DFT results

Formula & Symmetry & System & Theory & Result \\
\hline
orthorhombic Ba$_2$Sb$_2$O$_5$ & No. 62 & - & HSE06 hybrid DFT & calculated minimum direct band gap 3.39 eV \\
tetragonal BaCa$_2$MnPHF$_4$ & No. 129 & (104) surface plane & r2SCAN meta-GGA & ionization potential 3.12 eV \\
tetragonal Mn$_2$IrPd & No. 139 & - & r2SCAN meta-GGA & maximum local magnetic moment 3.89 Bohr magnetons; net magnetization 0.00 T; magnitude of the spin polarisation of the Fermi-level density of states 0.00 %; ferromagnetic stabilization energy relative to the lowest competing magnetic order -251 meV per magnetic atom \\
cubic V$_5$Fe$_2$Si & No. 224 & - & r2SCAN meta-GGA & compression modulus 131 GPa \\
MnFeIn2O6 & Pnma & - & r²SCAN+U+rVV10 & formation energy -1.91 eV atom⁻¹ \\
monoclinic Lu$_2$NiO$_4$ & No. 14 & - & r²SCAN+U & magnetic moment per atom 0.00 μB per atom \\
triclinic CaBi$_2$SiO$_6$ & No. 1 & - & r2SCAN meta-GGA & average volume per atom 14.4 Å³ per atom \\
orthorhombic Sb(SO$_4$)F$_3$ & No. 19 & - & HSE06 hybrid DFT & calculated band gap 5.03 eV \\